{"formula": "Cu2GeO3", "sg": "Imm2", "xc": "r²SCAN", "⟨V_Bader⟩(Cu) [Å^3]": 12.5, "⟨V_Bader⟩(Ge) [Å^3]": 8.0, "⟨V_Bader⟩(O) [Å^3]": 12.7}